the aqueous cleavage of the Si-Si bond of SiH2-SiH2 in the ring SiH2(SiH2)4 (a cluster model of amorphous silicon) by HF, 3 further explicit waters, etchant at 1 mol/L, direct path with no adduct by LC-ωPBE-D3(BJ)/SMD//B3LYP-D4 (remark: this method missed its lab check) => Gibbs energy of activation at 25 °C taken as the largest increase from the reactants or any preceding minimum 118.1 kJ mol⁻¹, decadic logarithm of the Eyring–Polanyi rate per bond in s⁻¹ at 25 °C with etchant at 1 mol dm⁻³ -7.9
wet-etch reaction in which aqueous HF2⁻ breaks the Ge-Ge bond of germanium modeled as a GeH2(GeH3)-GeH3 cluster, with 4 extra water molecules treated explicitly, 1 mol L⁻¹ etchant, direct pathway involving no adduct by r²SCAN-D4/SMD//B3LYP-D4 (remark: this method missed its lab check; rough, as its top isn't a saddle; ωB97M-V's barriers for Ge and SiGe are far above those from measured etch rates) => Gibbs energy of activation at 25 °C taken as the largest increase from the reactants or any preceding minimum 144.1 kJ mol⁻¹, decadic logarithm of the Eyring–Polanyi rate per bond in s⁻¹ at 25 °C with etchant at 1 mol dm⁻³ -12.4
Si–Ge oxidation reaction between HO2⁻ and the SiF3–Ge(SiH3)3 molecular cluster model of SiGe in aqueous solution, extra explicit H2O: 3, etchant: 1 mol/L, path: alternative to lowest found, mechanism: multistep oxidation by ωB97M-V/C-PCM//B3LYP-D4 (remark: this method missed its lab check; ωB97M-V's barriers for Ge and SiGe are far above those from measured etch rates) => Gibbs energy of activation at 25 °C taken as the largest increase from the reactants or any preceding minimum 38.9 kJ mol⁻¹
aqueous Cd–Se oxidation reaction between H2O2 and the Cd(OH)(H2O)2–SeH molecular cluster model of CdSe, 3 further explicit waters, etchant at 1 mol/L, a second alternative to the lowest path found, multistep oxidation by ωB97M-V/SMD//B3LYP-D4 (remark: this method missed its lab check; the vibrations don't confirm a saddle; probably too high, as this functional overestimates saddles with a long O-O bond; the metal has fewer neighbors than in many solids, so may react far more easily than its film; the metal may hold too few waters; ωB97M-V's barriers on metals are below measured ones) => Gibbs energy of activation at 25 °C taken as the largest increase from the reactants or any preceding minimum 125.5 kJ mol⁻¹